Computed values

monoclinic Nb6CrAs4 (C2/m) by GGA-PBE => largest atomic spin magnetic moment 2.550 Bohr magnetons
monoclinic ScGaSi2O7 (C2) by LDA => direction-averaged hole mass m_h (harmonic mean) 2.086 m_e
tetragonal Ti3Nb2Al11 (P4mm) by GGA-PBE => mean atomic volume 16.0 Å3/atom
B2 TaMo, shear strain of +5.4% between the [001] and [110] directions by PET-OMat-S (machine-learned potential) => E_strained − E_unstrained 6.914 meV per atom, shear component of the stress tensor 2.615 GPa
hexagonal Ba6GaN5 (P6_3/mcm) by r2SCAN+D3(BJ) (remark: without LO-TO splitting) => highest Γ-point phonon frequency 604 cm-1
rhombohedral Hf2Zr2N3 (R3m), (10-10)-plane biaxial strain: -1.5% by GGA-PBE => length of lattice vector c 31.44 angstrom, ρ 10.32 g cm⁻³, average nearest-neighbor distance 2.244 angstrom, distance from nitrogen to the closest atom in its first coordination shell 2.205 angstrom, longest N bond length in the first coordination shell 2.324 angstrom, strain along the (10-10) plane normal 1.116 %
trigonal CaHfS3 (P3m1) by GGA-PBEsol => direction-averaged hole mass m_h (harmonic mean) 0.566 m_e, modulus of rigidity (Hill average) 23.34 GPa, isotropic Young's modulus in the Voigt–Reuss–Hill (VRH) scheme 63.19 GPa, elastic stiffness c11 116.8 GPa, elastic stiffness c12 77.22 GPa
Al4B3P7 (Cm) by PBE+D3 => calculated direct band gap 0.937 eV
monoclinic VPtSe4 (P2/m), with the lattice vectors of VPtS4 by PBE+D3(BJ) => average nearest-neighbor distance 2.445 angstrom, average distance from the Se site to its 3 nearest neighbors 2.463 angstrom
orthorhombic SrCaSn2O6 (Imm2) by LDA => calculated E_g 2.35 eV
fluorite-type LuH2, (001)-plane biaxial strain: -1% by GGA-PBEsol => density of states within about 0.2 eV of the Fermi energy 0.191 states/eV per atom, average band velocity magnitude at E_F 7.212 10⁵ m/s, E_strained − E_unstrained 1.141 meV per atom, average in-plane stress (tensile positive) -1.545 GPa
monoclinic Ca2SiO4 (P2_1/c) by MACE-MPA-0 (machine-learned potential) => modulus of rigidity (Hill average) 42.24 GPa, isotropic Young's modulus in the Voigt–Reuss–Hill (VRH) scheme 108.9 GPa, VRH Poisson's ratio 0.289, polycrystalline longitudinal elastic wave velocity v_l 6.984 km/s, polycrystalline transverse sound velocity 3.804 km/s, Θ_D (elastic) 524.2 K; vs experiment: Ca2SiO4 (phase not stated): Young's modulus 140 GPa